Computed values

| Crystal | Space group | System | Method | Remark | Mean electron effective mass [electron masses] |
|---|---|---|---|---|---|
| Sr5Se4Te | I4/m, No. 87 | - | r²SCAN+rVV10 | doubtful | 0.38 |
| CaGaAsO | P63mc | +2.25% shear strain between [0001] and [1-100] | r²SCAN+D4 | doubtful | 0.29 |